| crystal | symmetry | experiment | method | result |
|---|---|---|---|---|
| Cu2ZnSiTe2S2 | No. 42 | - | HSE06 | theoretical least direct gap 0.97 eV; theoretical band gap with spin-orbit coupling 0.96 eV |
| MgHg2Te3 | No. 9 | - | HSE06 | theoretical least direct gap 1.05 eV; theoretical band gap with spin-orbit coupling 0.77 eV |
| Gd2SiI2 | P-3m1 | - | HSE06 | theoretical least direct gap 0.49 eV |
| CF-type monocalcium aluminate | - | - | HSE06 | theoretical least direct gap 6.76 eV |
| Li2PbGeS4 | No. 121 | band gap 2.41 eV (tetragonal) | HSE06 | theoretical least direct gap 3.09 eV; theoretical band gap with spin-orbit coupling 2.14 eV |
| HgCd3Te4 | No. 121 | Cd0.75Hg0.25Te (alloy, F-43m): optical gap 1.03 eV (film, electrodeposited, annealed at 300 C, optical absorption) | r2SCAN | theoretical least direct gap 0.72 eV |
| α-AgGaO2 | R-3m | AgGaO2 (β, Pna21): band gap 2.1 eV | HSE06 | theoretical least direct gap 3.42 eV |
| MgHg2CdTe4 | No. 121 | - | HSE06 | theoretical least direct gap 1.11 eV; theoretical band gap with spin-orbit coupling 0.82 eV |